Computed values

r2SCAN run on SrPtCuIn5 [Imm2] finished: EFG Vzz (Sr) = 4.95 ×10²¹ V/m², quadrupole asymmetry parameter for strontium = 0.06, magnitude of the Sr quadrupole coupling constant = 36.5 MHz, highest NQR transition frequency for Sr = 6.08 MHz, EFG Vzz (Cu) = 1.14 ×10²¹ V/m², quadrupole asymmetry parameter for copper = 0.51